Calculated properties

Task: estimate the r2SCAN meta-GGA result for EuPtTiTe5 (Cm) (remark: the magnetic order is undecided).
Answer: largest atomic magnetic moment 6.90 μ_B, μ_0M_s 0.32 T, absolute value of the spin polarization at EF 78 % and lowest energy among non-FM spin configurations, referenced to FM 0.0 meV per magnetic atom

Q: What does r2SCAN meta-GGA give for ScGeNbO6 (P2_1/c)?
A: The mean atomic volume is 10.8 Å3/atom.

Task: estimate the r2SCAN meta-GGA result for LiInF4 (I41/a).
Answer: ρ 5.01 g/cm³ and cohesive energy (E_coh) 4.20 eV atom⁻¹

Q: What does r2SCAN meta-GGA give for ScGaAl2O6 (Pna2_1)?
A: The mean atomic volume is 10.0 Å3/atom.

Task: estimate the r2SCAN meta-GGA result for Ta3O4N (P3c1).
Answer: ρ 10.86 g/cm³, decomposition energy ΔEd (compound minus competing phases) 113 meV per atom and cohesive energy (E_coh) 7.41 eV atom⁻¹

Q: What does r2SCAN meta-GGA give for ordered Ga0.6Al0.4N (P-6m2)?
A: The formation energy from the elements is -0.78 eV atom⁻¹.

Task: estimate the r2SCAN meta-GGA result for A15 niobium-three-tin (Pm-3n) (remark: the magnetic order is undecided).
Answer: net magnetization 0.13 μB/atom

Q: What does r2SCAN+rVV10 give for a (201) slab of Fe7Ge (C2/m)?
A: The E_vac − EF is 4.79 eV.

Task: estimate the r2SCAN+rVV10 result for CrSn3P4 (P3) (remark: the magnetic order is undecided).
Answer: net magnetization 0.00 μB/atom

Q: What does r2SCAN+rVV10 give for TiSe2 (P-31m) (element: Mg)?
A: The mean binding energy of magnesium atoms in the host's interstices is 2.35 eV, the average Mg intercalation voltage is 1.18 V, the volume increase of the Mg-filled structure relative to the unfilled host is 6.5 % and the energy above competing phases after full Mg insertion is 98 meV per atom.

Q: What does r2SCAN+DMFT at 600 K with J = 0 eV and a fixed double counting, paramagnetic give for TiCd2 (P6/mmm) (j: 0.0, double counting: fixed, bands: r2scan, kelvin: 600)?
A: The Eg (DMFT, paramagnetic) is 0.0 eV, the DMFT quasiparticle mass enhancement m*/mb is 1.22, the γ per formula unit (DMFT) is 8.4 mJ/(mol K²), the largest long-time local moment (z component, paramagnetic DMFT) is 0.16 μ_B and the largest instantaneous local magnetic moment along one axis from DMFT is 1.50 μ_B.

Task: estimate the r2SCAN+U result for Mg2MnVO4 (Pmma).
Answer: formation energy from the elements -2.54 eV atom⁻¹

Q: What does r2SCAN meta-GGA give for a (10-11) slab of Sc3SiB4 (P-6m2)?
A: The E_surf is 2.14 J/m^2.

Q: What does r2SCAN meta-GGA give for ordered FeGa0.2Al0.8 (P4/mmm)?
A: The mean atomic volume is 12.8 Å3/atom.

Task: estimate the r2SCAN meta-GGA result for SrBiNbO5 (Cm).
Answer: formation energy from the elements -2.58 eV atom⁻¹

Q: What does r2SCAN meta-GGA give for Be2B2O5 (P21)?
A: The net magnetization is 0.00 μB/atom.

Q: What does r2SCAN meta-GGA give for Fr4RbAu5 (I4/m)?
A: The mean atomic volume is 48.3 Å3/atom.

Task: estimate the r2SCAN+rVV10 result for Cu5Se3 (P2_12_12).
Answer: net magnetization 0.00 μB/atom

Task: estimate the r2SCAN+U result for FeGaRh2O6 (R3).
Answer: ρ 6.90 g/cm³ and decomposition energy ΔEd (compound minus competing phases) 49 meV per atom

Q: What does r2SCAN+U give for RuV2O5 (Cc)?
A: The formation energy from the elements is -2.03 eV atom⁻¹.

Q: What does r2SCAN+rVV10 give for the (100) surface of PdHg2Sn (Cmce)?
A: The E_vac − EF is 4.48 eV.

Task: estimate the r2SCAN+U result for Cu3NiO5 (P-1).
Answer: net magnetization 0.11 μB/atom

Task: estimate the r2SCAN+U result for MgSn2VO6 (R-3).
Answer: ρ 5.89 g/cm³ and decomposition energy ΔEd (compound minus competing phases) 82 meV per atom

Task: estimate the r2SCAN meta-GGA result for a (110) slab of BN (boron nitride) (F-43m).
Answer: IP 6.08 eV

Q: What does r2SCAN meta-GGA give for Au3B7O13Cl (F-43c)?
A: The formation energy from the elements is -1.83 eV atom⁻¹.

Q: What does r2SCAN+rVV10 give for CrBi3As (P-1)?
A: The ρ is 8.91 g/cm³, the decomposition energy ΔEd (compound minus competing phases) is 74 meV per atom, the cohesive energy (E_coh) is 2.98 eV atom⁻¹ and the electronic DOS g(EF) is 0.19 per eV per atom.

Task: estimate the PBEsol+DMFT at 600 K with U = 4.5 eV and a fixed double counting result for Pd2NiIn (Fm-3m) (u: 4.5, double counting: fixed, kelvin: 600).
Answer: magnetic-ion share of the DMFT DOS at the gap edge where that share is smaller (0 if gapless or if a wide band sets the gap) 0.00 %

Task: estimate the r2SCAN meta-GGA result for ordered Sc0.75Al0.25N (R-3m).
Answer: formation energy from the elements -1.93 eV atom⁻¹

Task: estimate the r2SCAN meta-GGA result for a (100) slab of KNaAg2(NO3)2F2 (Imm2).
Answer: IP 5.73 eV

Q: What does r2SCAN+rVV10 give for In2RuMoSe6 (P1)?
A: The mean atomic volume is 24.4 Å3/atom.

Task: estimate the r2SCAN meta-GGA result for TaSi (C2/c).
Answer: ρ 11.26 g/cm³, decomposition energy ΔEd (compound minus competing phases) 115 meV per atom, cohesive energy (E_coh) 6.78 eV atom⁻¹ and electronic DOS g(EF) 0.39 per eV per atom

Task: estimate the r2SCAN+U result for Zn7Fe22O40 (P1).
Answer: formation energy from the elements -1.69 eV atom⁻¹